DFT results

When a Li interstitial in 211 MAX phase Zr2AlC is calculated with r²SCAN, the binding energy for single-Li insertion is 0.05 eV, the voltage for inserting one lithium atom is 0.05 V, the relaxation volume of one Li interstitial is 7.0 Å3 and the change in total magnetization of the cell upon insertion of one Li atom is 0.00 μ_B.
We ran r²SCAN on interstitial Li in InIr2O6 [P21/m] (remark: may include the filling of a band) and found that its binding energy for single-Li insertion is 2.62 eV and its voltage for inserting one lithium atom is 2.62 V.
When a Li interstitial in orthorhombic SrNbO3 is calculated with r²SCAN, the binding energy for single-Li insertion is -1.91 eV, the voltage for inserting one lithium atom is -1.91 V, the relaxation volume of one Li interstitial is 8.6 Å3 and the change in total magnetization of the cell upon insertion of one Li atom is 0.00 μ_B.
We ran r²SCAN on a Li interstitial in ScHf2N3 [P-3m1] and found that its binding energy for single-Li insertion is -3.84 eV, its voltage for inserting one lithium atom is -3.84 V, its relaxation volume of one Li interstitial is 6.6 Å3 and its change in total magnetization of the cell upon insertion of one Li atom is 0.00 μ_B.